DFT results

[PBE] TiSn₃S₇Te in R3m, No. 160: atomic volume = 24.8 A^3/atom
[PBEsol] Ni₄Ag₅Sn₃ in P3m1, No. 156, at a pressure of 3 GPa: atomic volume = 15.3 A^3/atom